DFT results

Task: estimate the HSE06-D3(BJ)//r²SCAN+rVV10 result for Hf(NO3)4 adsorbed on a full inhibitor layer of (dimethylamino)trimethylsilane (bound by SiMe3(NMe2) + H* → SiC3H9* + C2H7N; 2.5 per nm²) on amorphous HfO2 surface bearing 6.7 OH groups per nm² (supercell area of 1.19 nm²) (remark: not checked against measurements; it binds more strongly between the inhibitors; one patch of a glass that a learned potential made).
Answer: adsorption energy for molecular (undissociated) adsorption, negative if favorable -0.69 eV